Computed values

A surface Zr atom (bonded to 6 O, and to N of the adsorbate; 1.5 Å below the adsorbate-free surface's top heavy atom) beside the adsorbed product of the step O-Zr(C5H5)(NMe2)2* → O-ZrH(C5H5)(NMe2)* + MeN=CH2 (earlier: ZrCp(NMe2)3 binds at O-H and loses NMe2 as HNMe2) on hydroxylated monoclinic ZrO2(-111), with 4.5 bridging OH per nm² (coverage 0.75 per nm²) was studied in PBEsol ΔSCF on r2SCAN+rVV10 geometries (remark: its lab check passed, but had no case like this; its calibration, in a metal, may not carry over; the product may have lower forms; less sure for a transition metal in a compound), where its core-level Zr 3d5/2 binding energy (from the vacuum level of the adsorbate-free surface, calibrated to one measured line) equals 185.71 eV.